1. Pd4Cd4Ag (space group Imm2): r2SCAN average distance between Cd and its 12 nearest neighbours 2.907 Å
2. MgCd2Y3Au2Ag (space group Amm2): r2SCAN average distance between Cd and its 12 nearest neighbours 3.189 Å